- ordered Hf0.5Zr0.5Se2 (P2/m, No. 10): r2SCAN meta-GGA (remark: doubtful: it includes the strain energy of another functional's geometry) mixing enthalpy with respect to R-3m ZrSe2 and R-3m HfSe2 0.768 meV per atom